Calculated properties

* A15 V3As in Pm-3n, W substituting for V, 1 in 24: PBEsol (remark: doubtful) substitutional energy 0.77 eV
* Al₂Ti₅Zn in C2/m, Cd at the Al position, 1 out of 8: vdW-DF2 (remark: doubtful: it includes the strain energy of another functional's geometry) substitutional energy 1.46 eV
* O₄PtSn in P2/m, Bi at the Sn position, 1 out of 4: r2SCAN+rVV10 substitutional energy 2.99 eV
* AgKPRb in Amm2, Na at the Rb position, 1 out of 8: optB88-vdW (remark: doubtful: it includes the strain energy of another functional's geometry) substitutional energy 0.27 eV
* cubic Laves phase Ir₂Pu, Hf at the Pu position, 1 out of 8: PET-OMat-S (machine-learned potential) substitutional energy 0.73 eV
* CdSeTe₅Zn₅ in P3m1, P at the Se position, 1 out of 4: HSE06 (remark: doubtful: it includes the strain energy of another functional's geometry) substitutional energy 2.35 eV
* Ag5Cu4 in C2/m, Ni substituting for Ag (site 2 of 3), 1 in 20: BEEF-vdW (remark: doubtful: it includes the strain energy of another functional's geometry) substitutional energy 0.46 eV
* Mo₈Ta₃ in C2/m, W at the Ta position (site 2 of 2), 1 out of 9: optPBE-vdW (remark: doubtful: it includes the strain energy of another functional's geometry) substitutional energy 0.41 eV
* palmierite-type Ba₃Nb₂O₈, Ge at the Nb position, 1 out of 4: AM05 (remark: doubtful: it includes the strain energy of another functional's geometry) substitutional energy 5.60 eV
* hexagonal F₆GeRb₂ in P6₃mc, Ra at the Rb position (site 1 of 2), 1 out of 8: HSE06 substitutional energy -0.09 eV
* AgF₆Rh in R3̄, Cu at the Ag position, 1 out of 4: PET-OMat-S (machine-learned potential) substitutional energy -0.60 eV
* CoRuScZr in P4mm, Hf at the Sc position, 1 out of 8: r²SCAN substitutional energy -0.20 eV
* rutile F₂Ni, Cu at the Ni position, 1 out of 8: HSE06 (remark: doubtful: it includes the strain energy of another functional's geometry) substitutional energy 2.08 eV
* ordered Sn₀.₂Si₀.₈ in Cm, Ge at the Si position (site 2 of 5), 1 out of 24: r²SCAN substitutional energy 0.01 eV
* WC-type NbN in P-6m2, Pt substituting for Nb, 1 in 18: AM05 (remark: doubtful: it includes the strain energy of another functional's geometry) substitutional energy 4.61 eV
* BC₄CuN₄ in P4̄3m, Ga at the N position, 1 out of 16: r²SCAN substitutional energy 4.16 eV
* L10 AuCu in P4/mmm, In at the Cu position, 1 out of 16: PBEsol (remark: doubtful: it relaxed to a cell whose proportions differ from the given one's by over 8%) substitutional energy -0.01 eV
* Ba₂O₃Zn in C2/c, C at the O position (site 1 of 4), 1 out of 12: r²SCAN substitutional energy 7.16 eV
* CuMo₉NiPt in P4mm, Nb at the Mo position (next to 8 Mo and 4 Ni), 1 out of 36: PET-OMat-S (machine-learned potential) substitutional energy 0.01 eV
* AgAlO₂ in P6₃/mmc, Nb at the Al position, 1 out of 8: PBEsol substitutional energy 3.26 eV
* Cu₁₁In₉ in P2/m, Zn at the In position (site 1 of 5), 1 out of 18: MACE-MPA-0 (machine-learned potential) substitutional energy -0.30 eV
* MgSc2Ir in Fm-3m, Mn substituting for Sc, 1 in 16: r²SCAN substitutional energy 0.82 eV
* MgCd2HgS4 in Pm, Sb substituting for Mg, 1 in 4: PBEsol substitutional energy 4.02 eV
* Ag₂Rb₂SeTe in P6̄m2, Pt at the Ag position (next to 3 Te), 1 out of 8: AM05 (remark: doubtful: it includes the strain energy of another functional's geometry) substitutional energy 0.76 eV
* Al₆As₇Ga in R3, Si at the As position (site 1 of 3), 1 out of 28: PBEsol substitutional energy 1.94 eV
* As₂Se₅ in Fdd2, P at the Se position (next to 1 As and 1 Se), 1 out of 20: r²SCAN substitutional energy 1.15 eV
* Ba₂CaMoO₆ in C2/m, S at the O position (4-fold site), 1 out of 18: r²SCAN substitutional energy 3.10 eV
* Se₂Y₃ in P3̄m1, Te at the Se position, 1 out of 14: PBEsol substitutional energy 1.19 eV
* Mg5Zn in R32, Hg substituting for Zn, 1 in 8: SCAN+rVV10 (remark: doubtful: it includes the strain energy of another functional's geometry) substitutional energy -0.84 eV
* AgBa₄Rh₂ in I4̄2d, Cu at the Ag position, 1 out of 4: PBEsol substitutional energy 0.57 eV
* LaMgRhSi₂ in I4̄m2, Bi at the Si position, 1 out of 10: MACE-MPA-0 (machine-learned potential) substitutional energy 0.98 eV
* Pd₂Si in P31m, Mn at the Pd position (11-fold site), 1 out of 18: r2SCAN+rVV10 substitutional energy 0.53 eV